DFT results

rutile HfO2 / DFT (PBE) / average electron effective mass 0.76 mₑ
B3 BeTe, -1% uniaxial strain along [111] / mBJ / average electron effective mass 0.40 mₑ
rock salt AgCl, at 2 GPa / DFT (r2SCAN) / average electron effective mass 0.28 mₑ; vs experimental value: AgCl (Fm-3m) at ambient pressure: electron mass 0.41 m_e (polaron)
cubic BP / RPBE+D3 / average electron effective mass 0.31 mₑ; vs experimental value: electron mass 0.67 m_e (zincblende, 300 K)